DFT results

| crystal | symmetry | method | remark | E$_{mix}$ (ref. ZrTi$_{2}$N$_{4}$ and ZrV$_{2}$N$_{4}$, both Cmcm) [meV/atom] |
|---|---|---|---|---|
| ZrTiVN4 | Cmc21 | HSE06 | doubtful: the cell and its end members may not have kept one structure | -23.34 |
| Zr2TiV3N8 | Cm | r2SCAN+D3(BJ) | doubtful: the cell and its end members may not have kept one structure | -3.264 |